DFT results

When Fe substituting for Co in NbCoAl5 in P4/mmm (1 in 4) is calculated with DFT (r2SCAN), the electronic DOS in a window of about ±0.4 eV centered on the Fermi energy is 0.445 states/eV per atom.
We ran AM05 on a neutral V_Ga center in SrGaSi in #109 (30-atom supercell) and found that its electronic DOS in a window of about ±0.4 eV centered on the Fermi energy is 0.431 states/eV per atom.
When a Bi_Sn center in Ba5Al5Sn in #187 (1 in every 4 substituted) is calculated with HSEsol, the electronic DOS in a window of about ±0.4 eV centered on the Fermi energy is 0.267 states/eV per atom.
We ran DFT-PBEsol on a La_Ca center in CaCo3B2 in #191 (1 in every 6 substituted) and found that its electronic DOS in a window of about ±0.4 eV centered on the Fermi energy is 0.517 states/eV per atom.
When Ba3RuSb2O6 in P-3m1 is calculated with DFT (r2SCAN), the electronic DOS in a window of about ±0.4 eV centered on the Fermi energy is 0.305 states/eV per atom.
When a S_Te center in CrPd5Te in #123 (1 in every 4 substituted) is calculated with MGGAC (remark: not the ground state), the electronic DOS in a window of about ±0.4 eV centered on the Fermi energy is 0.704 states/eV per atom, the spin polarization near E_F is 56.18 %, the net spin magnetisation per cell is 15.69 μB and the highest spin magnetic moment among all atomic sites is 3.692 μB.
We ran AM05 on VO in P4/nmm and found that its electronic DOS in a window of about ±0.4 eV centered on the Fermi energy is 0.780 states/eV per atom.
We ran DFT-PBEsol on Ni6InGaN in #216 and found that its electronic DOS in a window of about ±0.4 eV centered on the Fermi energy is 0.635 states/eV per atom and its mixing energy relative to Ni6In2N and Ni6Ga2N in the Fm-3m structure is 15.45 meV/atom.
We ran DFT-PBEsol on a Cr_Ti center (site 1 of 2) in D024 TiPd3 in #194 (1 in every 12 substituted) and found that its electronic DOS in a window of about ±0.4 eV centered on the Fermi energy is 0.398 states/eV per atom, its spin polarization near E_F is 19.68 %, its net spin magnetisation per cell is 3.314 μB and its highest spin magnetic moment among all atomic sites is 3.085 μB.
When TaNi2Al3 in #123 is calculated with BEEF-vdW, the electronic DOS in a window of about ±0.4 eV centered on the Fermi energy is 0.393 states/eV per atom.
We ran DFT (r2SCAN) on a neutral V_Fe center in MnFe2Co3Ni6 in #10 (24-atom supercell) and found that its electronic DOS in a window of about ±0.4 eV centered on the Fermi energy is 0.756 states/eV per atom, its spin polarization near E_F is -62.49 %, its net spin magnetisation per cell is 34.4 μB and its highest spin magnetic moment among all atomic sites is 3.490 μB.
When a neutral V_Sb center in Y5Au2Sb in #140 (32-atom supercell) is calculated with r2SCAN+D3(BJ), the electronic DOS in a window of about ±0.4 eV centered on the Fermi energy is 0.791 states/eV per atom.